DFT results

HgCdSTe [R3m] was studied in GGA-PBEsol, where its atomic volume equals 29.7 Å³/atom.
MgZnSSe [No. 6] (-0.8% isotropic strain within the (001) plane) was studied in r²SCAN, where its atomic volume equals 22.5 Å³/atom.
InGaAs2 [P3m1] (+1.6% biaxial strain in the (10-10) plane) was studied in OFR2, where its atomic volume equals 25.8 Å³/atom.
SrAuGe2 [Cmcm] was studied in r²SCAN, where its atomic volume equals 23.0 Å³/atom.